formula	symmetry	functional	result
chalcopyrite Ga$_{0.5}$Al$_{0.5}$P	-	PET-OMat-S+D3(BJ) (machine-learned potential)	atomic volume 20.2 Å^3/atom
Ba$_2$ReH$_7$	Cm	HSE06	ΔH$_f$ -0.50 eV/atom